Calculated properties

With ωB97M-V/SMD//B3LYP-D4, we obtain for the first transition state in the aqueous cleavage of the Si-Si bond of SiH(OSiH3)2-SiH3 (a cluster model of silicon's native oxide) by OH⁻ with N(CH3)4⁺ (3 further explicit waters, etchant at 1 mol/L, its parts already together, associative path; at this point: Si-O forms and H transfer) a WBI of the Si–Si bond to the leaving group of 0.93, an IAO-derived charge of the silicon center of 1.19 e, an IAO charge on the leaving Si of 0.34 e and a Wiberg bond index of the forming Si–O bond of 0.11. With HSE06 ΔSCF on r2SCAN+rVV10 geometries, we obtain for a Cl atom (bonded to Nb; Cl-Nb 2.26 Å) of intact adsorbed NbCl5 on amorphous SiO<sub>2</sub> with a surface OH density of 4.1 nm⁻² (coverage 0.69 per nm²) (remark: not checked against measurements; one small patch, and a learned potential made the glass; the surface is metastable, as it has a lower form) a Cl 2p3/2 CLS relative to gas-phase NbCl<sub>5</sub> (Cl bonded to Nb, averaged over 5 atoms) of -0.76 eV. Calculations on a free-standing 1.14 nm thick (110) film of orthorhombic titanium disilicide (TiSi<sub>2</sub>) in Cmcm, No. 63 (20 atomic layers, both faces Si-terminated and cut 0.40 Å above the next Si layer) with RPBE on rescaled r2SCAN geometries (remark: this method missed its lab check on elements' work functions) yield an electron work function of 4.86 eV. With HSE06-D3(BJ)//r2SCAN+rVV10, we obtain for the etch step (*Ge)GeF3 + HF(g) + HF(g) → *GeH + GeF4(g) + HF(g) (HF breaking the last Ge-Ge back bond, with a second HF as the proton's relay; once the site has reacted with 2 HF) on hydrogen-terminated germanium (111) with one Ge-H bond per top-layer atom (1.25 nm² cell) (remark: not checked against measurements; may include the relief of strain in an etched pit; other bonds change too) a final-state energy relative to the separated reactants (products still adsorbed) of 0.91 eV. With binary-encounter-Bethe (BEB) theory on Hartree-Fock orbitals with an ωB97M-V threshold, we obtain for gaseous GeH3(CF3) (name: (trifluoromethyl)germane) (remark: this method missed its lab check) a peak electron-impact total ionization cross section (TICS) of 8.08 Å². Calculations on a regular Si-Si bond with an added F atom near the Si<sub>4</sub>O<sub>5</sub>N<sub>2</sub>/Si(001) interface (0.1 Å into the amorphous Si4O5N2 from interface 2) with HSE06 (remark: one site in one model; shallow levels aren't counted; the defect moves or rebonds away from this site; includes a wider rearrangement of the stack; its depth differs with its charge) yield a stable charge state at the Si VBM of 1 e and a q(E<sub>F</sub> = E<sub>C</sub>), Si of -1 e. Calculations on α-In<sub>2</sub>Se<sub>3</sub>-like monolayer Ga<sub>2</sub>O<sub>3</sub> (uniform polarization reversal at fixed lattice, starting with the fourfold metal below and sixfold above, s is the path length over all atoms) with r2SCAN+rVV10 (remark: not checked against measurements) yield an energy change from the starting configuration at s = 0.26 Å of 10.8 meV per 5-atom cell, an energy change from the starting configuration at s = 0.52 Å of 34.9 meV per 5-atom cell, an energy change from the starting configuration at s = 0.79 Å of 60.9 meV per 5-atom cell, an energy change from the starting configuration at s = 1.06 Å of 79.7 meV per 5-atom cell, an energy change from the starting configuration at s = 1.32 Å of 83.7 meV per 5-atom cell and an energy change from the starting configuration at s = 1.62 Å of 81.6 meV per 5-atom cell. Calculations on hexagonal AuSn in P6<sub>3</sub>/mmc, No. 194 (NiAs-type structure, in shear on (10-10) along [-12-10], other stresses relaxed) with r²SCAN yield a separation of the gold–tin neighbours most extended by the load when sheared to 0% strain of 2.880 Å, a separation of the gold–tin neighbours most extended by the load when sheared to 1.4% strain of 2.880 Å, a separation of the gold–tin neighbours most extended by the load when sheared to 3.5% strain of 2.881 Å, a separation of the gold–tin neighbours most extended by the load when sheared to 7% strain of 2.886 Å, a separation of the gold–tin neighbours most extended by the load when sheared to 10.5% strain of 2.893 Å and a separation of the gold–tin neighbours most extended by the load when sheared to 14% strain of 2.903 Å. With r2SCAN+rVV10, we obtain for beryllium and titanium co-doped AlN, rocksalt phase, at 8.33% and 8.33% of the cation sites, respectively (stress-free, one quasi-random Al40Be4Ti4N48 cell) (remark: not checked against measurements) a cell length a of 4.047 Å. With r2SCAN+rVV10 on r2SCAN geometries, we obtain for interstitial Ag in amorphous Al<sub>3</sub>O<sub>3</sub>N (mean over cells' lowest sites) (remark: not checked against measurements; a learned potential made the glass) an ε(-/+) − E<sub>v</sub> of 2.80 eV. With rev-vdW-DF2, we obtain for the reaction Mo((CH3)3CN)2(N(CH3)2)2* → Mo((CH3)3CN)2(CH3NCH2)(N(CH3)2)* + H* on Si-terminated tetragonal MoSi2(112) precovered with 4.8 CH3 per nm² (1.65 nm² cell) (remark: this method missed its lab check on clean surfaces' barriers; the barrier may be too high, as the path starts above the reactants' lowest state; the surface itself rearranges; the layer rearranges into a higher form than its reference, and a lower one may exist) a reaction barrier measured from the adsorbed reactant of 1.86 eV and a transition-state energy relative to the gas-phase reactant of 1.28 eV. Calculations on an O atom (bonded to 1 Al at 1.88 Å, 1 Zn at 1.94 Å and 1 In at 2.11 Å; bonded to the added Al; 1.3 Å into the amorphous In3GaZn2O8 from the interface) at Al on In's site with added H (charge +1; 0.6 Å into the amorphous In3GaZn2O8 from the interface) in a stack of a-HfO<sub>2</sub>/a-In<sub>3</sub>GaZn<sub>2</sub>O<sub>8</sub> stack with r2SCAN ΔSCF on HSE06 geometries (remark: atoms' shifts narrowly missed their lab check; one small model of the interface) yield an O 1s core-level shift relative to the same atom in the defect-free structure of -0.20 eV. With ωB97M-V/C-PCM//B3LYP-D4 with no outer waters, we obtain for the exchange reaction C<sub>2</sub>H<sub>4</sub>O<sub>2</sub> + [WO<sub>2</sub>(C<sub>2</sub>H<sub>3</sub>O<sub>2</sub>)(OH)<sub>2</sub>(H<sub>2</sub>O)]⁻ ⇌ H<sub>2</sub>O + [WO<sub>2</sub>(C<sub>2</sub>H<sub>3</sub>O<sub>2</sub>)<sub>2</sub>(OH)(H<sub>2</sub>O)]⁻ in aq. solution (ligand, in any protonation state: acetate) (remark: not checked against measurements, and ωB97M-V/SMD's mean absolute error on binding constants is 9.3 log units) a log10(K<sub>eq</sub>) at T = 25 °C of -1.7. With ωB97X-D3(BJ), we obtain for gaseous La(NCO)3⁻ (doublet, anion of: tris(isocyanato)lanthanum) a distance between the central La atom and a coordinating N atom of 2.390 Å and a θ_N-La-N of 114 deg. With r²SCAN, we obtain for the nitrogen-vacancy pair (N<sub>As</sub>–V<sub>Ga</sub>) in zincblende gallium(III) arsenide in F-43m, No. 216 (charge -3, C3v symmetry, local vibrational mode: the 2nd highest of 2) a fraction of the mode's kinetic energy localized on the defect's N atom of 0.38, a squared amplitude of the normalized mass-weighted eigenvector on a Ga atom 1.93 Å from the defect N, largest of 3 such values of 0.18, a kinetic energy fraction of the mode localized on the 2nd largest contributor of the 3 Ga neighbors at 1.93 Å from the defect N of 0.18, a 3rd highest kinetic energy distribution (KED) fraction among the 3 gallium atoms 1.93 Å from the defect's nitrogen of 0.18 and a displacement angle θ relative to ⟨111⟩ (defect N) of 0 deg. Calculations on the reaction Al(dmap)(CH3)2* → Al(dmap)(CH3)* + CH3* on Al-terminated θ-CuAl2(001) precovered with 3.3 dmap per nm² (1.83 nm² cell, dmap: 1-dimethylamino-2-propoxide) with harmonic transition-state theory on RPBE//rev-vdW-DF2 (remark: the surface itself rearranges; the layer rearranges into a higher form than its reference, and a lower one may exist) yield a log10 k<sub>b</sub> (s⁻¹ per site, unit coverages) at 300 °C of -11.4 and a log10 of the reactive sticking coefficient at 300 °C, neglecting site blocking by the layer of -42.5. Calculations on the reaction Al(CH3)ClI* → Al(CH3)Cl* + I* on Al/Cu-terminated η2-CuAl(001) (axes b < c < a) with optB88-vdW//rev-vdW-DF2 (remark: the same calculation in rev-vdW-DF2 missed its lab check) yield a reaction barrier measured from the adsorbed reactant of 0.41 eV and a transition-state energy relative to the gas-phase reactant of -1.80 eV. Calculations on a C atom (in C8H19N2Ta; bonded to N and 3 C) of the adsorbed product of the step O-H* + O-Ta(NtBu)(NEt2)2* → (O)2Ta(NtBu)(NEt2)* + HNEt2 (earlier: Ta(NtBu)(NEt2)3 binds at O-H and loses NEt2 as HNEt2) on amorphous InGaZnO<sub>4</sub> with a surface OH density of 6.9 nm⁻² (coverage 0.86 per nm²) with PBEsol ΔSCF on r2SCAN+rVV10 geometries (remark: its lab check passed, but had no case like this; one small patch, and a learned potential made the glass; the surface is metastable, as it has a lower form; the product may have lower forms) yield a binding energy E<sub>b</sub> of the carbon 1s level with respect to the vacuum level of the surface without adsorbates (calibrated to one measured line) of 290.14 eV. With transition-state theory on PBEsol, we obtain for Ta adatom at a close-packed Rh(100) step (remark: the same calculation in r2SCAN+rVV10 missed its lab check on barriers) a ledge-diffusion hop rate per path along the step bottom at 25 °C of 0.0028 s⁻¹, a ledge-diffusion hop rate per path along the step bottom at 100 °C of 3.0 s⁻¹, a ledge-diffusion hop rate per path along the step bottom at 250 °C of 8600 s⁻¹ and a ledge-diffusion hop rate per path along the step bottom at 400 °C of 710000 s⁻¹. With r2SCAN-D4//ωB97X-D3(BJ), we obtain for the gas-phase reaction Ti(N(CH3)2)4 + cyclo[NHSiH2NHSiH2] → Ti(NHSiH2NHSiH2N(CH3)2)(N(CH3)2)3 (second reactant: a molecular model of a silazane ring of two Si; surface modeled: silicon nitride) (remark: not checked against measurements; a structure keeps a stray imaginary mode) a ΔH of reaction at 298 K of -116.6 kJ mol⁻¹. Calculations on the reaction SiHBr* → SiH* + Br* on Si-terminated HfSi(210) (axes b < c < a) with harmonic transition-state theory on RPBE//rev-vdW-DF2 yield a log10(k<sub>f</sub>/s⁻¹) at 200 °C of 12.3, a log10(k<sub>f</sub>/s⁻¹) at 300 °C of 12.4, a log10(k<sub>f</sub>/s⁻¹) at 400 °C of 12.4 and a log10 k<sub>b</sub> (s⁻¹ per site, unit coverages) at 300 °C of 10.2. Calculations on gaseous NiCl2(cod) (name: dichloro(1,5-cyclooctadiene)nickel) with G0W0@ωB97X-D3(BJ)//ωB97X-D3(BJ) (remark: not checked against measurements) yield an ionisation energy of occupied level 13, counted from the highest, degenerate levels grouped of 12.3 eV, an ionisation energy of occupied level 14, counted from the highest, degenerate levels grouped of 12.3 eV, an ionisation energy of occupied level 15, counted from the highest, degenerate levels grouped of 12.3 eV, an ionisation energy of occupied level 16, counted from the highest, degenerate levels grouped of 12.5 eV, an ionisation energy of occupied level 17, counted from the highest, degenerate levels grouped of 13.0 eV and an ionisation energy of occupied level 18, counted from the highest, degenerate levels grouped of 13.1 eV. With r2SCAN+rVV10//rev-vdW-DF2, we obtain for the reaction Hf(NH3)CpCl3* → Hf(NH3)CpCl2* + Cl* on Hf/N-terminated HfN(100) (remark: the same calculation in rev-vdW-DF2 missed its lab check; an adsorbate's ring lies on the surface, and has nearly left its metal; the top lies below the separated reactants or products) a reaction barrier measured from the adsorbed reactant of 0.62 eV. With r²SCAN, we obtain for an O atom (bonded to 4 In; 3.26 Å from the defect) at interstitial H (charge -1; as H on metal; nearest metals In at 1.8 Å, In at 1.9 Å, Zn at 2.6 Å, In at 3.2 Å and Zn at 3.5 Å) in a-In-Zn-O (cation ratio In:Zn = 2:1) (remark: such values missed their lab check; a learned potential made the glass; usually not the lowest form at this charge) a ¹⁷O QCC (C_Q) of 1.57 MHz and an EFG asymmetry parameter η of 0.46. Calculations on the aqueous oxidation of the Si-H bond of Si(SiH3)3-H (a cluster model of silicon) by H2O2 (no further explicit waters, etchant at 1 mol/L, one-step oxidation) with r2SCAN-D4/SMD//B3LYP-D4 (remark: this method missed its lab check; the change with temperature is unreliable; a closed shell was kept, though an open one is lower; B3LYP-D4 and ωB97M-V disagree, so the saddle may be misplaced) yield a log₁₀(k<sub>TST</sub>/s⁻¹) per bond (80 °C, [etchant] = 1 M) of -2.8. Calculations on an ordered monolayer of the thiol C18H38S (R-SH → RS* + H*, R = octadecyl, H* on a surface anion) on clean alpha-Al<sub>2</sub>O<sub>3</sub> (0001) (5.11 molecules per nm², 1 per cell) with r2SCAN+rVV10 on rev-vdW-DF2 geometries (remark: this kind of calculation missed its lab check; such changes were mostly too negative) yield a work function change upon coating (vacuum level shift, no band bending) of 0.80 eV. With harmonic transition-state theory on r2SCAN+rVV10//rev-vdW-DF2, we obtain for the reaction AlH2(CH3)* → AlH(CH3)* + H* on Al/Ru-terminated RuAl(110) (remark: the same calculation in rev-vdW-DF2 missed its lab check on barriers; a bond is so stretched that an adsorbate may be little more than its pieces; the slab's lower magnetic state isn't used) a log10(k<sub>f</sub>/s⁻¹) at 200 °C of 12.6, a log10(k<sub>f</sub>/s⁻¹) at 300 °C of 12.7 and a log10(k<sub>f</sub>/s⁻¹) at 400 °C of 12.7. Calculations on the surface reaction SiH<sub>3</sub>N(CH<sub>3</sub>)<sub>2</sub>* → SiH<sub>2</sub>N(CH<sub>3</sub>)<sub>2</sub>* + H* on the (111) face of NiSi with mixed Ni–Si termination and 1.9 preadsorbed OCH(CH3)CH2N(CH3)2 per nm² (1.54 nm² cell, dmap: 1-dimethylamino-2-propoxide) with r2SCAN+rVV10//rev-vdW-DF2 (remark: the same calculation in rev-vdW-DF2 missed its lab check on clean surfaces' barriers; the layer has a lower arrangement that the search missed; it binds differently on the clean surface; the clean surface's cell may differ in width; the clean surface's value is doubtful) yield a difference in gas-referenced transition-state energy between the covered and clean surfaces (covered − clean) of 0.22 eV. Calculations on a surface Ga atom (bonded to 3 N, and to C of the adsorbate; 1.7 Å below the adsorbate-free surface's top heavy atom) beside reacted CO (turned into CH2NO (with NH2 from the slab, on Ga)) on (NH<sub>2</sub> + H)/GaN(10-10) (one Ga-NH<sub>2</sub> bond per top Ga, one N-H bond per top N) (coverage 1.01 per nm²) with PBEsol ΔSCF on r2SCAN+rVV10 geometries (remark: its lab check passed, but had no case like this; its calibration, in a metal, may not carry over; other products may be lower) yield a binding energy E<sub>b</sub> of the gallium 2p3/2 level with respect to the vacuum level of the surface without adsorbates (calibrated to one measured line) of 1120.91 eV. With PBEsol on r2SCAN geometries, we obtain for one impact of a neutral 50 eV Ar atom on β-phase Si<sub>3</sub>N<sub>4</sub>(0001), clean and reconstructed (incident at 75° from the normal, on a line that passes 1.55 Å from N 0.5 Å below the top and 1.64 Å from Si 0.9 Å below the top, slab at 0 K, at the moment of the greatest force on the projectile) (remark: not checked against measurements; one trajectory, not a mean) a potential energy relative to the slab at rest and the projectile at infinity of 4.68 eV. With RPBE//rev-vdW-DF2, we obtain for the reaction Si2H6* → SiH3SiH2* + H* on Si-terminated TaSi2(10-12) precovered with 6.5 I per nm² (1.53 nm² cell) (remark: the surface itself rearranges; an adsorbed state may be short-lived; the layer rearranges into a higher form than its reference, and a lower one may exist; the search may have missed a lower arrangement of the layer) an E<sub>a</sub> of the reverse step, with the products adsorbed apart as the reference of 0.27 eV. Calculations on the band of the antisymmetric C-H stretch of CH3 bonded to N (4 modes per cell) at the reacting site after the step SiMe3(NMe2) → SiMe3* + NMe2* on pristine Ag(111) (1.2 nm² cell) with r2SCAN+rVV10 (remark: such values missed their lab check in r2SCAN+rVV10; the product may have lower forms) yield a lower end of the band's harmonic frequency range of 2951 cm-1 and a harmonic frequency ω of the band's highest-frequency mode of 2973 cm-1.